| Crystal | Case | Method | Remark | Result |
|---|---|---|---|---|
| 4H-CSi | complex of a F-on-C substitution and F in an interstitial position, at the k site of C, total magnetic moment 0 μ_B for q = +2 and 1 μ_B for q = +1 | DD-r2SCAN | from an extrapolated curve; such barriers missed their lab check, and real ones can be far lower | classical capture barrier from the configuration-coordinate curves (electron capture at charge +2) 1.19 eV |
| vacant O site near the boundary between non-crystalline HfO2 and non-crystalline Al2O3 | within non-crystalline HfO2, 1.9 Å from interface no. 1 | HISS | one site in one model; the defect moves or rebonds away from this site; a lower structure may be missing; the same calculation in HSE06 missed its lab check | transition level above valence band of amorphous HfO2 (+2/-2) 5.26 eV |
| single adatom of Co on Mo(110) with one quarter of its top-layer sites taken by Pt | - | GGA-PBEsol | the same calculation in r2SCAN+rVV10 missed its lab check on metal adatoms; functionals disagree on its spin; the added element's arrangement is assumed | adsorption energy from the free atom (negative if bound) -5.198 eV |
| atomic H on the N-terminated ε-TaN(10-11) surface | weakest-bound of 8 H_ads per cell (9.5 nm⁻²), lowest-energy site, the rest coadsorbed | rev-vdW-DF2 | - | vibrational frequency of H in the fixed host (lowest of three modes) 696 cm⁻¹; vibrational frequency of H in the fixed host (middle of three modes) 774 cm⁻¹; vibrational frequency of H in the fixed host (highest of three modes) 3266 cm⁻¹ |
| gaseous Te(NHMe)(NEtMe) | name: (ethylmethylamido)(methylamido)tellurium | ωB97X-D3(BJ) | - | zero-point energy 4.510 eV |
| wurtzite GaN | complex of a Cd-on-Ga substitution and an In-on-Ga substitution, charge 0, spin 1/2, about Cs symmetry, nucleus: Ga with 4 N at 1.93 to 1.95 Å, 1.94 Å from the atom with the most spin | HSE06 | the isotropic part lacks core polarization | principal ⁶⁹Ga hyperfine value (smallest in size) -72.9 MHz; principal ⁶⁹Ga hyperfine value (middle in size) -74.0 MHz; principal ⁶⁹Ga hyperfine value (largest in size) -76.0 MHz |
| an N dangling bond (backed by three Ga) with added OH near the interface of Al2O3 on GaN(0001) | 1.3 Å into the GaN from interface 2, the N face, (000-1), of GaN against Al2O3 | HISS | one site in one model; the site was built around H, so may be tight; a lower structure may be missing; its depth differs with its charge; not checked against measurements | binding energy (positive if bound) relative to a free OH radical (charge 0 before and after) 2.08 eV; binding energy (positive if bound) relative to a free OH radical (Fermi level at the VBM of GaN) 2.08 eV; binding energy (positive if bound) relative to a free OH radical (Fermi level at mid-gap of GaN) 1.84 eV; binding energy (positive if bound) relative to a free OH radical (Fermi level at the CBM of GaN) -0.19 eV |
| stibnite S3Sb2 | Ge-on-S substitution, 4c site, 3-fold coordinated by antimony, average site–Sb distance 2.75 Å | HSE06 | - | distance from the Ge atom to its nearest neighbour, Sb (charge -2) 2.69 Å; displacement of the Ge atom from the lattice site (charge -2) 0.26 Å |